Simulation summary

When TiBaO$_{3}$ (P4mm) (tetragonal perovskite structure, in tension along [001], other stresses relaxed) is calculated with r2SCAN (remark: in r2SCAN the structure is unstable, or nearly so, even before it's strained), the bond distance r_Ba–O (bond with the largest elongation, ε$_{tensile}$ = 0%) is 2.813 angstrom, the bond distance r_Ba–O (bond with the largest elongation, ε$_{tensile}$ = 1%) is 2.809 angstrom, the bond distance r_Ba–O (bond with the largest elongation, ε$_{tensile}$ = 2.5%) is 2.803 angstrom, the bond distance r_Ba–O (bond with the largest elongation, ε$_{tensile}$ = 5%) is 2.796 angstrom, the bond distance r_Ba–O (bond with the largest elongation, ε$_{tensile}$ = 7.5%) is 2.791 angstrom and the bond distance r_Ba–O (bond with the largest elongation, ε$_{tensile}$ = 8.1%) is 2.790 angstrom.